{"formula": "(11-20) TaP surface", "sg": "No. 187", "case": "t_film = 6.6 Å", "xc": "RPBE", "density of states within about 0.2 eV of the Fermi energy [states/eV per atom]": 0.532}
{"formula": "ZnScInO4", "sg": "No. 160", "case": "neutral O monovacancy (next to 1 Sc and 3 Zn), relative to the pure elements, supercell of 28 atoms", "xc": "MACE-MPA-0 (machine-learned potential)", "defect formation enthalpy ΔHf [eV]": 5.00}
{"formula": "Na2AlInSi4O12", "sg": "C2", "xc": "MACE-MPA-0 (machine-learned potential)", "V/N [Å3/atom]": 11.3}
{"formula": "Ge4SSeTe2", "sg": "Cm", "case": "(010) surface, 6.0 Å film", "xc": "GGA-PBEsol", "valence band maximum below the vacuum level [eV]": 4.82}
{"formula": "SrBa3Te4", "sg": "No. 221", "xc": "GGA-PBEsol", "V/N [Å3/atom]": 40.6}
{"formula": "(100) Si2CGe surface", "sg": "No. 31", "case": "t_film = 10.1 Å", "xc": "GGA-PBEsol", "⟨dNN⟩ [Å]": 1.990, "slab thickness between the outermost nuclei [Å]": 9.657, "minimum interatomic distance [Å]": 1.799}
{"formula": "Al10InMg", "sg": "No. 12", "xc": "BLYP", "remark": "doubtful: it includes the strain energy of another functional's geometry", "mixing enthalpy with respect to C2/m InAl5 and C2/m MgAl5 [meV/atom]": -4.400}
{"formula": "MoW2Si6", "sg": "No. 21", "case": "neutral W monovacancy, relative to the pure elements, supercell of 36 atoms", "xc": "SevenNet-l3i5 (machine-learned potential)", "defect formation enthalpy ΔHf [eV]": 2.03}
{"formula": "(110) Li2O surface", "sg": "No. 225", "case": "t_film = 8.2 Å", "xc": "PBE+D3(BJ)", "electron affinity (EA) [eV]": 1.14}
{"formula": "FeTi", "case": "(110) slab, ca. 12 Å thick, outermost iron exchanged for chromium", "xc": "AM05", "density of states within about 0.2 eV of the Fermi energy [states/eV per atom]": 0.802}
{"formula": "HfZr2N3", "sg": "P-3m1", "case": "(10-10) surface, 8.3 Å film", "xc": "PET-OMat-S (machine-learned potential)", "surface energy γ [J/m2]": 2.29}
{"formula": "γ-CuI", "xc": "HSE03", "calculated lowest direct band-gap energy E_dir [eV]": 2.476, "lab value": "band gap 3.1 eV (zincblende)"}